Calculated properties

| Crystal | Theory | Remark | Substitutional defect formation energy with chemical potentials from solid α-Sn and solid Rh [eV] | Energy of segregation from the corresponding site 4.5 Å deep to this site (negative if favorable) [eV] |
|---|---|---|---|---|
| Sn substituting for one Rh atom 2.2 Å beneath the stepped Rh(211) surface | r²SCAN+rVV10 on rescaled rev-vdW-DF2 geometries | the same calculation in rev-vdW-DF2 missed its lab check on pure metals; the slab may have a lower magnetic state | -0.93 | -0.45 |